Rh on ZnSe(110)
functional: r²SCAN
interface energy: 1.27 J/m²

Tb on AlAs(001)
functional: r²SCAN
interface energy: -2.03 J/m²

InAs(001)–Pt interface
functional: r²SCAN
interface energy: -0.119 J/m²

Ga₂AsSb(110)–Zr₅Si₃ interface
functional: r²SCAN
interface energy: 0.174 J/m²

BP(110)–Be interface
functional: r²SCAN
interface energy: 2.22 J/m²

ZnSe(110)–Zr₅Si₃ interface
functional: r²SCAN
interface energy: 0.209 J/m²

Ni3Si on SiGe(110)
functional: r²SCAN
interface energy: 0.958 J/m²

InGaAs₂(001)–Y interface
functional: r²SCAN
interface energy: -3.45 J/m²

ZnTe(001)–Ti₂AlC interface
functional: r²SCAN
interface energy: -0.0208 J/m²

CdTe(110)–Mo interface
functional: r²SCAN
interface energy: 1.49 J/m²

Ge(001)–IrSi interface
functional: r²SCAN
interface energy: 1.12 J/m²

ZnSe(001)–Ag interface
functional: r²SCAN
interface energy: 0.756 J/m²

Dy on AlGaSb2(001)
functional: r²SCAN
interface energy: -2.56 J/m²

Hf3Si2 on Ga2AsSb(110)
functional: r²SCAN
interface energy: 0.732 J/m²

SiGe(001)–ZrSi₂ interface
functional: r²SCAN
interface energy: 0.847 J/m²

InGaP₂(110)–LaSi₂ interface
functional: r²SCAN
interface energy: 0.110 J/m²

Ga₂AsSb(001)–PdCoO₂ interface
functional: r²SCAN
interface energy: -1.83 J/m²

Si(110)–Sn interface
functional: r²SCAN
interface energy: 0.574 J/m²

Cd₂SeTe(001)–CoSi₂ interface
functional: r²SCAN
interface energy: 1.29 J/m²

InAlP₂(001)–Sr interface
functional: r²SCAN
interface energy: -2.17 J/m²

YSi on Ge(001)
functional: r²SCAN
interface energy: -0.0648 J/m²

Cd₂SeTe(110)–Mo interface
functional: r²SCAN
interface energy: 1.34 J/m²

NiSb on BeTe(001)
functional: r²SCAN
interface energy: 0.882 J/m²

InGaP₂(110)–Mo interface
functional: r²SCAN
interface energy: 0.987 J/m²

InAs(001)–TiAl interface
functional: r²SCAN
interface energy: 0.315 J/m²

NiSi on Ge(111)
functional: r²SCAN
interface energy: 0.978 J/m²

AlGaAs₂(001)–C₄₉-TiSi₂ interface
functional: r²SCAN
interface energy: 0.424 J/m²

Si(111)–VSi₂ interface
functional: r²SCAN
interface energy: 1.92 J/m²

CoSi on InAs(001)
functional: r²SCAN
interface energy: 1.60 J/m²

Ge(110)–Cr interface
functional: r²SCAN
interface energy: 1.45 J/m²

Sr on InAs(110)
functional: r²SCAN
interface energy: -3.03 J/m²

Si(001)–Ir₂Si interface
functional: r²SCAN
interface energy: 0.0640 J/m²